trigonal ordered Cd$_{0.5}$Zn$_{0.5}$S$_{0.5}$Se$_{0.5}$ (No. 156), -1.2% (0001) biaxial strain by SevenNet-0 (machine-learned potential) => wavenumber of the lowest-lying optical phonon at the Brillouin zone centre (negative if imaginary) 48.59 cm⁻¹
TiO$_{2}$ (anatase) by PBE => wavenumber of the lowest-lying optical phonon at the Brillouin zone centre (negative if imaginary) 119.1 cm⁻¹, average high-frequency dielectric constant 6.716, orientationally averaged refractive index in the long-wavelength limit 2.592, refractive index difference n$_{e}$ − n$_{o}$ -0.106 [experimental value: electronic permittivity 6.25 (anatase, at 600 nm), refractive index 2.554 (anatase, at 589 nm), size of the birefringence 0.0732 (anatase, at 589 nm, 298 K)]
cubic Ti$_{2}$MoAl (No. 225) by EAM (force field) => wavenumber of the lowest-lying optical phonon at the Brillouin zone centre (negative if imaginary) 193.7 cm⁻¹
orthorhombic ordered TiSi$_{0.5}$Ge$_{0.5}$ (No. 47), ε$_{biax}$ = +2.4% in the (100) plane, all other strains zero by PBE => wavenumber of the lowest-lying optical phonon at the Brillouin zone centre (negative if imaginary) 53.08 cm⁻¹